| Crystal | System | Functional | Remark | ΔE$_{seg}$ for the most stable segregation site, bulk Si substitutional reference (negative = attractive) [eV] |
|---|---|---|---|---|
| Au substituting for Si at the Σ5 (210)[001] symmetric tilt grain boundary in diamond-cubic Si | charge 0, one solute atom per 0.99 nm² | DFT (PBEsol) | not checked against measurements | -0.68 |